Calculated properties

| compound | space group | functional | remark | excess enthalpy over a mechanical mixture of R-3 BaSbO3 and R-3 BaAsO3 [meV atom⁻¹] |
|---|---|---|---|---|
| Ba2SbAsO6 | Fm-3m | LDA | doubtful: the cell and its end members may not have kept one structure | 5.087 |